When Os_i diffusion in WSi2 (#139) is calculated with optB86b-vdW on r²SCAN geometries (remark: not checked against measurements; may not be converged with the cell's size), the solution energy at the highest saddle (against bulk Os) is 8.70 eV.